Relaxed structures from a DFT study of the reaction CCTBA → CO* + C11H10Co2O5* (dissociative adsorption) on bare Ta(110)

They can include metastable forms and reference structures, such as a clean host or a free molecule. Learned potentials proposed many of the starting structures, and made any amorphous part.

A slab (Ta64), relaxed in r2SCAN+rVV10 with the first 32 atoms held:
64
Lattice="11.4097 0 0 -3.8032 10.7572 0 0 0 30" pbc="T T F"
Ta 0.951 1.345 6
Ta 3.803 1.345 6
Ta 6.656 1.345 6
Ta 9.508 1.345 6
Ta 0 4.034 6
Ta 2.852 4.034 6
Ta 5.705 4.034 6
Ta 8.557 4.034 6
Ta -0.951 6.723 6
Ta 1.902 6.723 6
Ta 4.754 6.723 6
Ta 7.606 6.723 6
Ta -1.902 9.412 6
Ta 0.951 9.412 6
Ta 3.803 9.412 6
Ta 6.656 9.412 6
Ta 0 0 8.329
Ta 2.852 0 8.329
Ta 5.705 0 8.329
Ta 8.557 0 8.329
Ta -0.951 2.689 8.329
Ta 1.902 2.689 8.329
Ta 4.754 2.689 8.329
Ta 7.606 2.689 8.329
Ta -1.902 5.379 8.329
Ta 0.951 5.379 8.329
Ta 3.803 5.379 8.329
Ta 6.656 5.379 8.329
Ta -2.852 8.068 8.329
Ta 0 8.068 8.329
Ta 2.852 8.068 8.329
Ta 5.705 8.068 8.329
Ta 0.951 1.344 10.649
Ta 3.803 1.345 10.649
Ta 6.656 1.344 10.65
Ta 2.852 4.034 10.649
Ta 5.705 4.033 10.65
Ta 8.558 4.034 10.65
Ta -0.951 6.723 10.65
Ta 4.754 6.723 10.649
Ta -1.902 9.413 10.65
Ta 0.951 9.412 10.65
Ta 6.656 9.413 10.649
Ta 9.508 1.345 10.65
Ta 0 4.033 10.65
Ta 1.902 6.723 10.65
Ta 7.607 6.723 10.65
Ta 3.803 9.413 10.65
Ta 0.001 -0.001 12.884
Ta 2.852 0.001 12.886
Ta 5.704 -0.001 12.884
Ta 8.557 0.001 12.886
Ta -0.95 2.688 12.886
Ta 1.903 2.689 12.884
Ta 4.754 2.689 12.886
Ta 7.607 2.69 12.884
Ta -1.9 5.379 12.885
Ta 0.951 5.378 12.886
Ta 3.803 5.379 12.884
Ta 6.656 5.376 12.885
Ta -2.852 8.069 12.885
Ta 0 8.067 12.885
Ta 2.854 8.069 12.886
Ta 5.705 8.068 12.884

A slab (C12Co2H10O6Ta64), relaxed in r2SCAN+rVV10 with the first 32 atoms held:
94
Lattice="11.4097 0 0 -3.8032 10.7572 0 0 0 30" pbc="T T F"
Ta 0.951 1.345 6
Ta 3.803 1.345 6
Ta 6.656 1.345 6
Ta 9.508 1.345 6
Ta 0 4.034 6
Ta 2.852 4.034 6
Ta 5.705 4.034 6
Ta 8.557 4.034 6
Ta -0.951 6.723 6
Ta 1.902 6.723 6
Ta 4.754 6.723 6
Ta 7.606 6.723 6
Ta -1.902 9.412 6
Ta 0.951 9.412 6
Ta 3.803 9.412 6
Ta 6.656 9.412 6
Ta 0 0 8.329
Ta 2.852 0 8.329
Ta 5.705 0 8.329
Ta 8.557 0 8.329
Ta -0.951 2.689 8.329
Ta 1.902 2.689 8.329
Ta 4.754 2.689 8.329
Ta 7.606 2.689 8.329
Ta -1.902 5.379 8.329
Ta 0.951 5.379 8.329
Ta 3.803 5.379 8.329
Ta 6.656 5.379 8.329
Ta -2.852 8.068 8.329
Ta 0 8.068 8.329
Ta 2.852 8.068 8.329
Ta 5.705 8.068 8.329
Ta 5.655 3.987 10.537
Ta 3.854 9.455 10.541
Ta 3.779 1.328 10.615
Ta 6.658 1.342 10.637
Ta 9.537 1.36 10.617
Ta -0.03 4.01 10.621
Ta 8.544 4.03 10.629
Ta 1.876 6.71 10.611
Ta 7.63 6.733 10.618
Ta -1.871 9.44 10.618
Ta 0.963 9.415 10.628
Ta 0.953 1.347 10.651
Ta 2.831 4.058 10.716
Ta -0.954 6.725 10.735
Ta 4.756 6.722 10.733
Ta 6.679 9.386 10.723
Ta 6.56 5.082 12.84
Ta 2.929 8.348 12.824
Ta 0.009 0.007 12.948
Ta 2.814 0.016 12.903
Ta 8.542 0.05 12.883
Ta 5.647 0.066 12.893
Ta 4.776 2.632 12.879
Ta 7.676 2.615 12.893
Ta -0.906 2.678 12.905
Ta 1.904 2.692 12.949
Ta 0.783 5.29 12.946
Ta -2.68 8.176 12.944
Ta 9.334 5.303 13.034
Ta 0.168 8.146 13.038
Ta 3.616 5.512 13.139
Ta 5.876 7.927 13.154
C 7.456 6.649 14.064
C 2.062 6.76 14.113
C 5.17 4.355 14.245
C 4.315 9.082 14.24
O 3.938 3.794 14.505
O 0.727 6.749 14.534
O 8.782 6.713 14.518
O 5.536 9.641 14.529
Co 3.673 7.461 15.149
Co 5.802 5.976 15.161
H 2.32 4.348 16.195
C 6.973 5.253 16.221
C 2.592 8.305 16.216
C 5.145 7.296 16.412
C 4.369 6.2 16.503
O 7.792 4.803 16.882
H 1.638 5.801 16.934
O 1.861 8.883 16.881
H 4.644 3.495 16.965
H 5.615 8.035 17.047
C 2.279 4.937 17.112
C 3.683 5.362 17.557
C 4.511 4.104 17.859
H 1.819 4.325 17.892
H 5.492 4.361 18.26
H 3.988 3.506 18.609
H 2.992 7.112 18.669
C 3.575 6.205 18.838
H 4.564 6.493 19.199
H 3.078 5.627 19.62

A slab (C12Co2H10O6Ta64), relaxed in r2SCAN+rVV10 with the first 32 atoms held:
94
Lattice="11.4097 0 0 -3.8032 10.7572 0 0 0 30" pbc="T T F"
Ta 0.951 1.345 6
Ta 3.803 1.345 6
Ta 6.656 1.345 6
Ta 9.508 1.345 6
Ta 0 4.034 6
Ta 2.852 4.034 6
Ta 5.705 4.034 6
Ta 8.557 4.034 6
Ta -0.951 6.723 6
Ta 1.902 6.723 6
Ta 4.754 6.723 6
Ta 7.606 6.723 6
Ta -1.902 9.412 6
Ta 0.951 9.412 6
Ta 3.803 9.412 6
Ta 6.656 9.412 6
Ta 0 0 8.329
Ta 2.852 0 8.329
Ta 5.705 0 8.329
Ta 8.557 0 8.329
Ta -0.951 2.689 8.329
Ta 1.902 2.689 8.329
Ta 4.754 2.689 8.329
Ta 7.606 2.689 8.329
Ta -1.902 5.379 8.329
Ta 0.951 5.379 8.329
Ta 3.803 5.379 8.329
Ta 6.656 5.379 8.329
Ta -2.852 8.068 8.329
Ta 0 8.068 8.329
Ta 2.852 8.068 8.329
Ta 5.705 8.068 8.329
Ta 0.951 1.344 10.613
Ta 3.79 1.329 10.626
Ta 6.656 1.346 10.646
Ta 9.522 1.359 10.626
Ta -0.018 4.01 10.612
Ta 5.665 4.006 10.589
Ta 8.551 4.034 10.625
Ta 1.881 6.701 10.611
Ta 7.625 6.745 10.615
Ta -1.885 9.434 10.614
Ta 0.956 9.412 10.625
Ta 3.844 9.443 10.588
Ta 2.838 4.045 10.706
Ta -0.952 6.722 10.709
Ta 4.753 6.725 10.733
Ta 6.67 9.401 10.709
Ta 2.89 8.263 12.847
Ta 5.649 0.044 12.88
Ta 0.035 0.063 12.897
Ta 8.515 0.053 12.913
Ta 1.87 2.627 12.897
Ta 4.801 2.641 12.907
Ta 7.665 2.649 12.881
Ta -0.919 2.694 12.889
Ta 6.605 5.189 12.859
Ta 0.835 5.321 12.926
Ta -2.743 8.121 12.928
Ta -0.981 10.747 12.888
Ta 9.426 5.283 12.981
Ta 0.082 8.153 12.986
Ta 3.654 5.459 13.147
Ta 5.839 7.992 13.154
C 5.308 4.419 14.301
C 2.181 6.516 14.279
C 7.302 6.935 14.28
C 4.184 9.031 14.299
O 8.648 6.657 14.474
O 0.83 6.771 14.486
O 4.127 3.804 14.567
O 5.356 9.645 14.585
Co 5.852 6.054 15.248
Co 3.623 7.39 15.232
H 2.46 4.204 16.26
C 7.018 5.307 16.292
C 2.526 8.235 16.276
C 5.101 7.314 16.511
C 4.388 6.182 16.597
O 7.83 4.834 16.945
O 1.792 8.814 16.936
H 1.676 5.614 16.982
H 4.815 3.501 17.074
H 5.548 8.08 17.13
C 2.366 4.791 17.174
C 3.731 5.307 17.641
C 4.63 4.105 17.963
H 1.933 4.157 17.95
H 5.587 4.424 18.379
H 4.133 3.478 18.707
H 2.912 7.016 18.728
C 3.547 6.148 18.914
H 4.509 6.499 19.291
H 3.072 5.544 19.69

A slab (C12Co2H10O6Ta64), relaxed in r2SCAN+rVV10 with the first 32 atoms held:
94
Lattice="11.4097 0 0 -3.8032 10.7572 0 0 0 30" pbc="T T F"
Ta 0.951 1.345 6
Ta 3.803 1.345 6
Ta 6.656 1.345 6
Ta 9.508 1.345 6
Ta 0 4.034 6
Ta 2.852 4.034 6
Ta 5.705 4.034 6
Ta 8.557 4.034 6
Ta -0.951 6.723 6
Ta 1.902 6.723 6
Ta 4.754 6.723 6
Ta 7.606 6.723 6
Ta -1.902 9.412 6
Ta 0.951 9.412 6
Ta 3.803 9.412 6
Ta 6.656 9.412 6
Ta 0 0 8.329
Ta 2.852 0 8.329
Ta 5.705 0 8.329
Ta 8.557 0 8.329
Ta -0.951 2.689 8.329
Ta 1.902 2.689 8.329
Ta 4.754 2.689 8.329
Ta 7.606 2.689 8.329
Ta -1.902 5.379 8.329
Ta 0.951 5.379 8.329
Ta 3.803 5.379 8.329
Ta 6.656 5.379 8.329
Ta -2.852 8.068 8.329
Ta 0 8.068 8.329
Ta 2.852 8.068 8.329
Ta 5.705 8.068 8.329
Ta 6.649 1.375 10.611
Ta 9.501 1.356 10.636
Ta 0.015 4.029 10.637
Ta 8.571 4.032 10.63
Ta -0.932 6.709 10.624
Ta 4.753 6.719 10.641
Ta 7.618 6.708 10.638
Ta 0.939 9.403 10.612
Ta 6.657 9.42 10.647
Ta 0.925 1.325 10.68
Ta 3.766 1.356 10.664
Ta 2.844 4.041 10.663
Ta 5.689 4.047 10.655
Ta 1.924 6.739 10.686
Ta -1.911 9.409 10.662
Ta 3.787 9.428 10.669
Ta 2.711 0.046 12.923
Ta 5.626 0.034 12.877
Ta 1.811 2.712 12.915
Ta 7.564 2.735 12.938
Ta 10.439 2.66 12.869
Ta 4.616 2.774 12.903
Ta -1.849 5.352 12.863
Ta 1.001 5.386 12.899
Ta 3.842 5.375 12.895
Ta 6.711 5.353 12.906
Ta -2.754 7.978 12.873
Ta 5.865 7.951 12.879
Ta 0.033 8.063 12.922
Ta 8.506 0.094 13.01
Ta 7.563 10.697 12.979
Ta 2.97 8.112 13.098
C 7.044 0.943 14.28
O 6.031 1.876 14.292
C 1.533 9.134 14.285
C 4.581 9.063 14.266
O 5.931 9.53 14.333
O 0.3 9.782 14.259
Co 3.127 9.966 15.094
H 4.033 0.907 15.818
H -0.101 9.208 16.61
O 1.945 6.491 16.652
C 4.322 1.168 16.836
H 5.022 2.004 16.79
C 2.625 7.39 16.844
O 6.435 7.884 16.803
C 3.696 10.698 16.794
C 5.358 8.254 16.908
C 2.413 10.327 16.885
H 8.173 0.752 17.032
Co 3.675 8.792 17.172
H 3.424 1.496 17.365
C 0.129 9.571 17.612
C 1.133 10.723 17.571
H -0.803 9.905 18.075
H 0.519 8.738 18.198
C 3.743 8.735 18.92
C 5.264 0.405 19.007
H 6.003 1.209 19.012
H 4.355 0.77 19.49
H 1.844 10.334 19.602
O 3.836 8.643 20.058

A slab (C12Co2H10O6Ta64), relaxed in r2SCAN+rVV10 with the first 32 atoms held:
94
Lattice="11.4097 0 0 -3.8032 10.7572 0 0 0 30" pbc="T T F"
Ta 0.951 1.345 6
Ta 3.803 1.345 6
Ta 6.656 1.345 6
Ta 9.508 1.345 6
Ta 0 4.034 6
Ta 2.852 4.034 6
Ta 5.705 4.034 6
Ta 8.557 4.034 6
Ta -0.951 6.723 6
Ta 1.902 6.723 6
Ta 4.754 6.723 6
Ta 7.606 6.723 6
Ta -1.902 9.412 6
Ta 0.951 9.412 6
Ta 3.803 9.412 6
Ta 6.656 9.412 6
Ta 0 0 8.329
Ta 2.852 0 8.329
Ta 5.705 0 8.329
Ta 8.557 0 8.329
Ta -0.951 2.689 8.329
Ta 1.902 2.689 8.329
Ta 4.754 2.689 8.329
Ta 7.606 2.689 8.329
Ta -1.902 5.379 8.329
Ta 0.951 5.379 8.329
Ta 3.803 5.379 8.329
Ta 6.656 5.379 8.329
Ta -2.852 8.068 8.329
Ta 0 8.068 8.329
Ta 2.852 8.068 8.329
Ta 5.705 8.068 8.329
Ta 0.983 1.331 10.629
Ta 3.807 1.356 10.569
Ta 9.554 1.357 10.61
Ta 0.018 3.992 10.603
Ta 5.693 4.03 10.573
Ta 8.577 4.036 10.592
Ta -0.987 6.669 10.579
Ta 1.859 6.715 10.613
Ta 7.593 6.75 10.603
Ta 6.695 1.368 10.699
Ta 2.856 4.05 10.675
Ta 4.712 6.727 10.708
Ta -1.908 9.393 10.67
Ta 6.639 9.407 10.661
Ta 3.796 9.459 10.653
Ta 0.931 9.434 10.813
Ta 4.667 2.624 12.818
Ta 0.088 0.009 12.858
Ta 2.967 0.052 12.935
Ta 1.865 2.649 12.945
Ta -0.878 2.657 12.905
Ta -1.846 5.264 12.879
Ta 6.726 5.386 12.898
Ta 8.432 8.048 12.943
Ta 8.733 0.067 12.967
Ta 7.723 2.794 12.976
Ta 0.971 5.282 12.961
Ta -0.286 7.741 12.965
Ta 2.675 8.019 12.976
Ta 3.947 5.251 13.11
Ta 5.671 8.117 13.14
C 1.009 9.424 13.128
Ta 6.039 0.297 13.332
C 5.875 3.885 14.149
C 3.967 9.189 14.228
O -0.037 9.399 14.227
O 6.191 2.456 14.407
C 2.532 6.495 14.365
C 7.062 6.939 14.527
O 2.235 5.21 14.647
O 3.756 10.444 14.767
H 8.125 7.016 14.897
Co 4.168 7.373 15.004
Co 5.769 5.488 15.348
C 6.094 7.52 15.412
H 7.785 9.736 15.602
H 6.108 10.312 15.768
C 4.266 5.637 16.269
C 6.909 9.762 16.266
C 6.655 4.629 16.581
C 6.473 8.341 16.658
H 8.543 7.647 16.857
H 4.371 8.821 17.013
O 3.498 5.489 17.127
H 7.194 10.318 17.162
O 7.201 3.968 17.341
C 7.623 7.703 17.444
C 5.244 8.452 17.569
H 7.366 6.701 17.787
H 4.992 7.49 18.016
H 7.84 8.311 18.325
H 5.433 9.161 18.377

A slab (C12Co2H10O6Ta64, net moment 0.9 μB), relaxed in r2SCAN+rVV10 with the first 32 atoms held:
94
Lattice="11.4097 0 0 -3.8032 10.7572 0 0 0 30" pbc="T T F"
Ta 0.951 1.345 6
Ta 3.803 1.345 6
Ta 6.656 1.345 6
Ta 9.508 1.345 6
Ta 0 4.034 6
Ta 2.852 4.034 6
Ta 5.705 4.034 6
Ta 8.557 4.034 6
Ta -0.951 6.723 6
Ta 1.902 6.723 6
Ta 4.754 6.723 6
Ta 7.606 6.723 6
Ta -1.902 9.412 6
Ta 0.951 9.412 6
Ta 3.803 9.412 6
Ta 6.656 9.412 6
Ta 0 0 8.329
Ta 2.852 0 8.329
Ta 5.705 0 8.329
Ta 8.557 0 8.329
Ta -0.951 2.689 8.329
Ta 1.902 2.689 8.329
Ta 4.754 2.689 8.329
Ta 7.606 2.689 8.329
Ta -1.902 5.379 8.329
Ta 0.951 5.379 8.329
Ta 3.803 5.379 8.329
Ta 6.656 5.379 8.329
Ta -2.852 8.068 8.329
Ta 0 8.068 8.329
Ta 2.852 8.068 8.329
Ta 5.705 8.068 8.329
Ta 0.982 1.331 10.627
Ta 3.805 1.351 10.563
Ta 9.556 1.361 10.606
Ta 0.022 3.994 10.604
Ta 5.694 4.029 10.573
Ta 8.576 4.038 10.592
Ta -0.984 6.667 10.577
Ta 1.865 6.713 10.615
Ta 7.594 6.75 10.603
Ta 6.695 1.366 10.702
Ta 2.86 4.047 10.673
Ta 4.714 6.726 10.711
Ta -1.908 9.391 10.666
Ta 6.639 9.41 10.66
Ta 3.795 9.455 10.654
Ta 0.933 9.427 10.815
Ta 4.666 2.602 12.813
Ta 0.087 0.01 12.858
Ta 2.964 0.046 12.932
Ta 1.871 2.649 12.937
Ta -0.876 2.66 12.908
Ta -1.838 5.259 12.876
Ta 6.726 5.395 12.898
Ta 8.434 8.049 12.935
Ta 8.75 0.088 12.964
Ta 7.718 2.8 12.976
Ta 0.988 5.275 12.973
Ta -0.285 7.725 12.967
Ta 2.67 8.019 12.992
Ta 3.953 5.238 13.12
C 0.993 9.42 13.128
Ta 5.669 8.133 13.154
Ta 6.046 0.277 13.337
C 5.854 3.895 14.134
C 3.948 9.226 14.202
O -0.058 9.387 14.226
O 6.187 2.463 14.4
C 2.539 6.501 14.393
C 7.057 6.952 14.537
O 2.241 5.219 14.676
O 3.769 10.476 14.768
H 8.114 7.03 14.918
Co 4.147 7.391 15.037
Co 5.775 5.491 15.354
C 6.077 7.521 15.415
H 7.947 9.581 15.72
H 6.324 10.302 15.706
C 4.314 5.513 16.333
C 7.021 9.701 16.296
C 6.773 4.648 16.518
C 6.418 8.34 16.673
H 4.366 9.079 16.85
H 8.343 7.36 17.041
O 7.392 3.998 17.228
O 3.548 5.326 17.179
H 7.263 10.26 17.204
C 5.126 8.582 17.466
C 7.421 7.61 17.572
H 4.719 7.65 17.862
H 6.995 6.693 17.979
H 5.318 9.242 18.315
H 7.69 8.254 18.412

A slab (C12Co2H10O6Ta64), relaxed in r2SCAN+rVV10 with the first 32 atoms held:
94
Lattice="11.4097 0 0 -3.8032 10.7572 0 0 0 30" pbc="T T F"
Ta 0.951 1.345 6
Ta 3.803 1.345 6
Ta 6.656 1.345 6
Ta 9.508 1.345 6
Ta 0 4.034 6
Ta 2.852 4.034 6
Ta 5.705 4.034 6
Ta 8.557 4.034 6
Ta -0.951 6.723 6
Ta 1.902 6.723 6
Ta 4.754 6.723 6
Ta 7.606 6.723 6
Ta -1.902 9.412 6
Ta 0.951 9.412 6
Ta 3.803 9.412 6
Ta 6.656 9.412 6
Ta 0 0 8.329
Ta 2.852 0 8.329
Ta 5.705 0 8.329
Ta 8.557 0 8.329
Ta -0.951 2.689 8.329
Ta 1.902 2.689 8.329
Ta 4.754 2.689 8.329
Ta 7.606 2.689 8.329
Ta -1.902 5.379 8.329
Ta 0.951 5.379 8.329
Ta 3.803 5.379 8.329
Ta 6.656 5.379 8.329
Ta -2.852 8.068 8.329
Ta 0 8.068 8.329
Ta 2.852 8.068 8.329
Ta 5.705 8.068 8.329
Ta 0.93 1.343 10.592
Ta 3.813 1.348 10.572
Ta 9.49 1.387 10.604
Ta -0.047 4.022 10.611
Ta 5.7 4.024 10.568
Ta 8.524 4.047 10.629
Ta -1.888 9.386 10.603
Ta 3.846 9.42 10.612
Ta 6.692 9.467 10.578
Ta 6.651 1.328 10.675
Ta 2.812 4.012 10.698
Ta -0.935 6.729 10.661
Ta 1.909 6.678 10.655
Ta 7.613 6.743 10.671
Ta 0.992 9.408 10.708
Ta 4.773 6.702 10.815
Ta 4.839 2.758 12.814
Ta 11.35 0.116 12.876
Ta 7.642 2.727 12.944
Ta 10.387 2.725 12.907
Ta 6.54 5.325 12.936
Ta 9.42 5.369 12.857
Ta -2.723 8.088 12.945
Ta -1.027 10.75 12.901
Ta 8.532 0.09 12.958
Ta 1.782 2.587 12.973
Ta 0.773 5.314 12.967
Ta 3.037 8.122 12.979
Ta 5.997 8.395 12.966
Ta 5.555 0.128 13.108
C 4.698 6.712 13.134
Ta 0.037 8.024 13.141
Ta 3.467 5.082 13.333
C 3.632 1.499 14.143
O 5.748 6.739 14.229
C 1.738 6.95 14.221
O 3.315 2.931 14.402
C 3.18 9.653 14.363
C -1.353 9.197 14.536
O 7.263 0.188 14.642
O 1.947 5.696 14.764
H -2.413 9.114 14.911
Co 1.542 8.775 15
Co -0.066 10.654 15.347
C -0.377 8.623 15.417
H -0.586 5.841 15.705
H -2.221 6.539 15.656
C -1.314 6.432 16.267
C 1.432 10.511 16.277
C 2.836 0.76 16.567
C -0.748 7.803 16.666
H 1.312 7.12 16.918
H -2.717 8.722 16.968
O 2.198 10.658 17.137
H -1.584 5.869 17.164
O 2.279 1.422 17.317
C 0.512 7.577 17.512
C -1.8 8.514 17.525
H 0.878 8.511 17.94
H -1.417 9.451 17.927
H 0.295 6.895 18.337
H -2.069 7.876 18.37

A slab (C12Co2H10O6Ta64, net moment 0.9 μB), relaxed in r2SCAN+rVV10 with the first 32 atoms held:
94
Lattice="11.4097 0 0 -3.8032 10.7572 0 0 0 30" pbc="T T F"
Ta 0.951 1.345 6
Ta 3.803 1.345 6
Ta 6.656 1.345 6
Ta 9.508 1.345 6
Ta 0 4.034 6
Ta 2.852 4.034 6
Ta 5.705 4.034 6
Ta 8.557 4.034 6
Ta -0.951 6.723 6
Ta 1.902 6.723 6
Ta 4.754 6.723 6
Ta 7.606 6.723 6
Ta -1.902 9.412 6
Ta 0.951 9.412 6
Ta 3.803 9.412 6
Ta 6.656 9.412 6
Ta 0 0 8.329
Ta 2.852 0 8.329
Ta 5.705 0 8.329
Ta 8.557 0 8.329
Ta -0.951 2.689 8.329
Ta 1.902 2.689 8.329
Ta 4.754 2.689 8.329
Ta 7.606 2.689 8.329
Ta -1.902 5.379 8.329
Ta 0.951 5.379 8.329
Ta 3.803 5.379 8.329
Ta 6.656 5.379 8.329
Ta -2.852 8.068 8.329
Ta 0 8.068 8.329
Ta 2.852 8.068 8.329
Ta 5.705 8.068 8.329
Ta 0.933 1.341 10.592
Ta 3.814 1.35 10.573
Ta 9.487 1.384 10.604
Ta -0.047 4.016 10.604
Ta 5.703 4.028 10.562
Ta 8.526 4.046 10.627
Ta -1.888 9.385 10.601
Ta 3.841 9.422 10.613
Ta 6.69 9.468 10.576
Ta 6.648 1.331 10.674
Ta 2.813 4.012 10.703
Ta -0.934 6.725 10.66
Ta 1.911 6.681 10.655
Ta 7.614 6.743 10.666
Ta 0.992 9.41 10.711
Ta 4.773 6.709 10.814
Ta 4.841 2.78 12.814
Ta 11.347 0.119 12.877
Ta 7.637 2.726 12.939
Ta 10.386 2.718 12.907
Ta 6.544 5.328 12.932
Ta 9.421 5.365 12.858
Ta -2.725 8.086 12.933
Ta -1.023 10.74 12.897
Ta 8.519 0.099 12.973
Ta 1.792 2.577 12.977
Ta 0.755 5.288 12.965
Ta 3.04 8.12 12.995
Ta 5.995 8.41 12.965
Ta 5.551 0.142 13.119
C 4.716 6.717 13.124
Ta 0.041 8.002 13.155
Ta 3.46 5.11 13.337
C 3.653 1.48 14.136
O 5.767 6.748 14.225
C 1.764 6.905 14.198
O 3.324 2.906 14.405
C 3.169 9.643 14.392
C -1.351 9.179 14.534
O 7.262 0.171 14.674
O 1.934 5.656 14.768
H -2.407 9.099 14.916
Co 1.563 8.747 15.037
C -0.37 8.608 15.411
Co -0.069 10.638 15.351
H -0.609 5.824 15.702
H -2.234 6.542 15.71
C -1.309 6.424 16.289
C 1.394 10.605 16.329
C 2.745 0.726 16.521
C -0.712 7.787 16.668
H 1.345 7.063 16.85
H -2.645 8.755 17.031
O 5.961 0.033 17.178
O 2.13 1.376 17.234
H -1.554 5.864 17.196
C 0.578 7.549 17.466
C -1.722 8.513 17.564
H 0.975 8.481 17.87
H -1.302 9.433 17.969
H 0.387 6.881 18.309
H -1.988 7.869 18.405

A slab (C12Co2H10O6Ta64), relaxed in r2SCAN+rVV10 with the first 32 atoms held:
94
Lattice="11.4097 0 0 -3.8032 10.7572 0 0 0 30" pbc="T T F"
Ta 0.951 1.345 6
Ta 3.803 1.345 6
Ta 6.656 1.345 6
Ta 9.508 1.345 6
Ta 0 4.034 6
Ta 2.852 4.034 6
Ta 5.705 4.034 6
Ta 8.557 4.034 6
Ta -0.951 6.723 6
Ta 1.902 6.723 6
Ta 4.754 6.723 6
Ta 7.606 6.723 6
Ta -1.902 9.412 6
Ta 0.951 9.412 6
Ta 3.803 9.412 6
Ta 6.656 9.412 6
Ta 0 0 8.329
Ta 2.852 0 8.329
Ta 5.705 0 8.329
Ta 8.557 0 8.329
Ta -0.951 2.689 8.329
Ta 1.902 2.689 8.329
Ta 4.754 2.689 8.329
Ta 7.606 2.689 8.329
Ta -1.902 5.379 8.329
Ta 0.951 5.379 8.329
Ta 3.803 5.379 8.329
Ta 6.656 5.379 8.329
Ta -2.852 8.068 8.329
Ta 0 8.068 8.329
Ta 2.852 8.068 8.329
Ta 5.705 8.068 8.329
Ta 0.983 1.33 10.629
Ta 3.807 1.356 10.568
Ta 9.555 1.357 10.609
Ta 0.018 3.992 10.605
Ta 5.694 4.031 10.572
Ta 8.577 4.036 10.592
Ta -0.987 6.669 10.579
Ta 1.859 6.715 10.613
Ta 7.593 6.75 10.601
Ta 6.695 1.368 10.699
Ta 2.857 4.05 10.674
Ta 4.712 6.728 10.707
Ta -1.908 9.391 10.671
Ta 6.64 9.408 10.661
Ta 3.795 9.459 10.653
Ta 0.931 9.434 10.814
Ta 4.666 2.623 12.816
Ta 0.085 0.01 12.863
Ta 2.968 0.054 12.932
Ta 1.864 2.649 12.941
Ta -0.879 2.653 12.907
Ta -1.842 5.262 12.875
Ta 6.728 5.389 12.898
Ta 8.431 8.044 12.947
Ta 8.736 0.07 12.966
Ta 7.722 2.796 12.975
Ta 0.978 5.283 12.965
Ta -0.287 7.738 12.966
Ta 2.67 8.02 12.978
Ta 3.949 5.252 13.11
Ta 5.67 8.118 13.141
C 1.004 9.425 13.134
Ta 6.039 0.297 13.332
C 5.868 3.889 14.144
C 3.963 9.194 14.22
O -0.047 9.396 14.228
O 6.189 2.456 14.403
C 2.533 6.495 14.368
C 7.057 6.939 14.533
O 2.241 5.21 14.655
O 3.76 10.451 14.762
H 8.12 7.02 14.905
Co 4.166 7.373 14.999
Co 5.768 5.49 15.346
C 6.087 7.527 15.412
H 6.596 10.273 15.625
H -3.262 9.4 15.691
C 7.227 9.627 16.247
C 4.281 5.657 16.288
C 6.675 4.622 16.559
C 6.485 8.345 16.655
H 4.566 9.373 16.841
H 8.286 7.157 17.059
H 7.511 10.193 17.137
O 3.525 5.542 17.161
O 7.237 3.959 17.304
C 5.229 8.745 17.44
C 7.406 7.54 17.581
H 4.678 7.867 17.783
H 6.875 6.699 18.028
H 5.511 9.318 18.327
H 7.756 8.181 18.392

A slab (C12Co2H10O6Ta64, net moment 0.9 μB), relaxed in r2SCAN+rVV10 with the first 32 atoms held:
94
Lattice="11.4097 0 0 -3.8032 10.7572 0 0 0 30" pbc="T T F"
Ta 0.951 1.345 6
Ta 3.803 1.345 6
Ta 6.656 1.345 6
Ta 9.508 1.345 6
Ta 0 4.034 6
Ta 2.852 4.034 6
Ta 5.705 4.034 6
Ta 8.557 4.034 6
Ta -0.951 6.723 6
Ta 1.902 6.723 6
Ta 4.754 6.723 6
Ta 7.606 6.723 6
Ta -1.902 9.412 6
Ta 0.951 9.412 6
Ta 3.803 9.412 6
Ta 6.656 9.412 6
Ta 0 0 8.329
Ta 2.852 0 8.329
Ta 5.705 0 8.329
Ta 8.557 0 8.329
Ta -0.951 2.689 8.329
Ta 1.902 2.689 8.329
Ta 4.754 2.689 8.329
Ta 7.606 2.689 8.329
Ta -1.902 5.379 8.329
Ta 0.951 5.379 8.329
Ta 3.803 5.379 8.329
Ta 6.656 5.379 8.329
Ta -2.852 8.068 8.329
Ta 0 8.068 8.329
Ta 2.852 8.068 8.329
Ta 5.705 8.068 8.329
Ta 0.982 1.331 10.627
Ta 3.805 1.35 10.562
Ta 9.556 1.362 10.606
Ta 0.022 3.994 10.604
Ta 5.694 4.028 10.573
Ta 8.576 4.037 10.592
Ta -0.984 6.667 10.577
Ta 1.865 6.713 10.615
Ta 7.594 6.751 10.601
Ta 6.695 1.366 10.702
Ta 2.86 4.047 10.673
Ta 4.714 6.726 10.711
Ta -1.907 9.392 10.666
Ta 6.64 9.41 10.66
Ta 3.795 9.455 10.655
Ta 0.933 9.427 10.815
Ta 4.666 2.6 12.814
Ta 0.087 0.011 12.858
Ta 2.965 0.047 12.931
Ta 1.871 2.649 12.937
Ta -0.877 2.66 12.908
Ta -1.838 5.259 12.876
Ta 6.727 5.396 12.896
Ta 8.434 8.048 12.933
Ta 8.752 0.089 12.964
Ta 7.716 2.802 12.977
Ta 0.988 5.275 12.973
Ta -0.285 7.725 12.967
Ta 2.669 8.017 12.994
Ta 3.955 5.236 13.119
C 0.993 9.419 13.127
Ta 5.668 8.133 13.155
Ta 6.047 0.274 13.338
C 5.851 3.899 14.135
C 3.947 9.226 14.201
O -0.06 9.386 14.226
O 6.186 2.467 14.4
C 2.539 6.497 14.393
C 7.06 6.953 14.533
O 2.242 5.215 14.675
O 3.771 10.476 14.767
H 8.117 7.033 14.913
Co 4.147 7.387 15.039
Co 5.773 5.496 15.351
C 6.082 7.526 15.411
H 8.009 9.534 15.72
H 6.407 10.301 15.682
C 4.307 5.548 16.327
C 7.08 9.685 16.285
C 6.751 4.646 16.525
C 6.434 8.346 16.666
H 4.417 9.175 16.837
H 8.321 7.298 17.052
O 7.357 3.993 17.243
O 3.548 5.366 17.182
H 7.33 10.246 17.19
C 5.146 8.634 17.45
C 7.408 7.591 17.578
H 4.693 7.713 17.825
H 6.946 6.697 17.996
H 5.361 9.265 18.315
H 7.7 8.236 18.409
